DFT results

transition-state theory on r²SCAN+rVV10 predicts that the reaction SiH3CH3(g) → SiH3* + CH3* (dissociative adsorption) at two bonded surface atoms (bare Si and bare Si) on otherwise hydrogen-terminated Si(110) surface (A = 1.25 nm² per surface cell) (remark: this method missed its lab check on barriers) has a log10(k/s⁻¹) from the adsorbed state at 800 °C of 6.3 and a log10(k/s⁻¹) from the adsorbed state at 1000 °C of 7.3.
transition-state theory on ωB97M-V//r²SCAN+rVV10 predicts that the etch step (*CH2)(*O)2SiF + HF(g) + H2O(g) → (*O)2SiF2 + *CH3 + H2O(g) (HF breaking the Si-C back bond, with H2O as the proton's relay; CH2 in place of one of the site's O neighbours) on OH-terminated α-cristobalite SiO₂(101) (4.9 single silanols/nm²) (surface area of 1.63 nm² per cell) (remark: r2SCAN+rVV10 missed its lab check on barriers) has a log10(k/s⁻¹) from the adsorbed state at 25 °C of -26.4, a log10(k/s⁻¹) from the adsorbed state at 250 °C of -10.1 and a log10(k/s⁻¹) from the adsorbed state at 600 °C of -1.4.
transition-state theory on HSE06-D3(BJ)//r²SCAN+rVV10 with a ωB97M-V cluster correction predicts that the etch step (*Ge)SiCl3 → *GeCl + SiCl2(g) (SiCl2 leaving; once the site has reacted with 2 HCl) on Si₀.₅Ge₀.₅(100)-(2×1):Cl (one Cl per dimer atom) (site: Si, initial bonds (Å): Cl 2.03, Cl 2.03, Cl 2.04, Ge 2.43, bonds broken: 2.03 and 2.43 Å, cell area: 1.22 nm²) (remark: r2SCAN+rVV10 missed its lab check on barriers; includes the strain of a crowded layer; one random arrangement of the alloy) has a lg(k/s⁻¹) for surmounting the energy barrier at 25 °C of -20.1, a lg(k/s⁻¹) for surmounting the energy barrier at 250 °C of -5.6 and a lg(k/s⁻¹) for surmounting the energy barrier at 600 °C of 2.2.
transition-state theory on rev-vdW-DF2//r²SCAN+rVV10 gives the etch step *WF + *F → WF2(g) (the W is an adatom, and takes F from the terrace) on W(110) with 0.9 F/nm² on the terrace (surface area of 1.13 nm² per cell) (remark: not checked against measurements; the products lie above the transition state) a decimal logarithm of the rate constant for surmounting the barrier (s⁻¹) at T = 25 °C of 4.5, a decimal logarithm of the rate constant for surmounting the barrier (s⁻¹) at T = 250 °C of 8.0 and a decimal logarithm of the rate constant for surmounting the barrier (s⁻¹) at T = 600 °C of 9.9.
transition-state theory on HSE06-D3(BJ)//r²SCAN+rVV10 predicts that the reaction HfCl4 → HfCl3* + Cl* (dissociative adsorption) on bare amorphous HfO2 (1.19 nm² cell) (remark: r2SCAN+rVV10 missed its lab check on barriers; a lower path may exist; one patch of a glass that a learned potential made) has a log10(k/s⁻¹) from the adsorbed state at 100 °C of 5.6, a log10(k/s⁻¹) from the adsorbed state at 200 °C of 7.1, a log10(k/s⁻¹) from the adsorbed state at 300 °C of 8.0 and a log10(k/s⁻¹) from the adsorbed state at 400 °C of 8.7.
transition-state theory on HSE06-D3(BJ)//r²SCAN+rVV10 with a ωB97M-V cluster correction gives the etch step (*N)2(*NH)TiF + HF(g) + H2O(g) → (*N)2TiF2···*NH2 + H2O(g) (HF adding across the Ti-N back bond (to *NH), with H2O as the proton's relay; Ti in place of the reacting Si atom) on (0001) face of beta-Si₃N₄ carrying 6.0 NH₂ and 6.0 NH groups per square nanometer (simulation cell of 1.50 nm²) (remark: r2SCAN+rVV10 missed its lab check on barriers; a lower path may exist) a log10(k/s⁻¹) for barrier crossing from the adsorbed state at 25 °C of -1.5, a log10(k/s⁻¹) for barrier crossing from the adsorbed state at 250 °C of 4.4 and a log10(k/s⁻¹) for barrier crossing from the adsorbed state at 600 °C of 7.6.
transition-state theory on rev-vdW-DF2//r²SCAN+rVV10 gives the reaction GaH(g) + H* → GaH2* (insertion in a surface bond) at a surface Ga atom on H-covered GaN(0001) (H on three top atoms in four, 1.05 nm² cell) (remark: not checked against measurements) a log10(k/s⁻¹) from the adsorbed state at 700 °C of 4.6, a log10(k/s⁻¹) from the adsorbed state at 900 °C of 6.2 and a log10(k/s⁻¹) from the adsorbed state at 1100 °C of 7.2.
transition-state theory on rev-vdW-DF2//r²SCAN+rVV10 predicts that the reaction Sb(CH3)3(g) → Sb(CH3)2* + CH3* (dissociative adsorption) at two bonded surface atoms (bare Ge and bare Ge) on otherwise hydrogen-terminated Ge(110) surface (A = 1.36 nm² per surface cell) (remark: r2SCAN+rVV10 missed its lab check on barriers; a higher saddle may lie on the way) has a log10(k/s⁻¹) from the adsorbed state at 300 °C of 0.1, a log10(k/s⁻¹) from the adsorbed state at 400 °C of 2.0 and a log10(k/s⁻¹) from the adsorbed state at 500 °C of 3.3.